Simulation summary

* half-Heusler ScNiSb (F-43m): the RPA on a second structure type (on r2SCAN's orbitals) relative energy of the ZrBeSi-type phase in the random-phase approximation 252 meV/atom, unsigned energy difference vs. the ZrBeSi-type structure (RPA) 252 meV/atom